Simulation summary

## L12 Ga3Sc, He_i
r2SCAN results
change in total magnetization of the cell upon insertion of one He atom: 0.00 Bohr magnetons

## molybdenum dinitride (MoN2) in No. 187, He_i
r2SCAN results
change in total magnetization of the cell upon insertion of one He atom: 0.00 Bohr magnetons